[r2SCAN+rVV10] Rb2KAs2Cl9 in #150: mean Rb Bader volume = 27.6 Å3, mean K Bader volume = 23.5 Å3, mean As Bader volume = 13.7 Å3, mean Cl Bader volume = 30.8 Å3
[r2SCAN+rVV10] Sr2LaInSe4 in #10: C44 = 33.7 GPa, C55 = 34.4 GPa, C66 = 23.8 GPa, C15 = -17.2 GPa, C25 = 11.9 GPa, C35 = -0.2 GPa
[HSE06] NaLa3SiS7 in #173: computed E_g (direct) = 3.10 eV, computed E_g (with SOC) = 2.89 eV
[r2SCAN+rVV10] ordered Hg0.25Cd0.75Cl2 in #166: formation energy = -1.27 eV/atom
[r2SCAN] Sc2MgNi3 in P4/mmm: abs. cross section per particle volume (small sphere in water, 400–700 nm) = 21 μm²/μm³, abs. cross section per particle volume (small sphere in water, 700–1350 nm) = 7.2 μm²/μm³
[r2SCAN] Ta3AlB8 in P6/mmm: principal EFG component V_zz at the Al site = 0.86 ×10²¹ V/m², EFG asymmetry (Al) = 0.00, Al quadrupolar coupling constant C_Q (absolute value) = 3.06 MHz, highest nuclear quadrupole resonance frequency of aluminum = 0.919 MHz
[r2SCAN+rVV10] K2LiRhCl6 in P-3m1: shortest Rh–Cl distance = 2.35 Å, shortest Li–Cl distance = 2.49 Å, shortest K–Cl distance = 3.30 Å
[r2SCAN] YNiSiC in #129: V/N = 14.4 Å3/atom
[r2SCAN] CrHf3Se6 in #148: C15 = 5.0 GPa
[r2SCAN] YNi3Zn9 in #12: R at λ = 450 nm = 57 %, R at λ = 550 nm = 58 %, R at λ = 633 nm = 59 %, R at λ = 650 nm = 59 %
[r2SCAN] BaPt5Ga3 in #63: shortest Pt–Ga distance = 2.41 Å, shortest Ba–Ga distance = 3.44 Å
[HSE06] Co2NiSi in #119: computed energy gap = 0.00 eV
[r2SCAN] PbB2O3F2 in #157: electron effective mass m* = 1.10 m_0
[r2SCAN+rVV10] Fe2VTe3 in P21/m: principal EFG component V_zz at the V site = 2.11 ×10²¹ V/m², EFG asymmetry (V) = 0.26, V quadrupolar coupling constant C_Q (absolute value) = 2.66 MHz, highest nuclear quadrupole resonance frequency of vanadium = 0.566 MHz
[r2SCAN] PdAg4Sn in C2/m, 119Sn Mössbauer spectrum: chemical isomer shift of tin relative to SnO2 or CaSnO3 = 1.95 mm/s, Mössbauer quadrupole splitting of tin = 0.70 mm/s, principal EFG component V_zz at the Sn site = -8.38 ×10²¹ V/m², EFG asymmetry (Sn) = 0.09
[r2SCAN+rVV10] Tl3TaSe3S in R3m: mean atoms-in-molecules (AIM) charge on Tl = 0.58 e, mean atoms-in-molecules (AIM) charge on Ta = 1.87 e, mean atoms-in-molecules (AIM) charge on Se = -0.88 e, mean atoms-in-molecules (AIM) charge on S = -0.94 e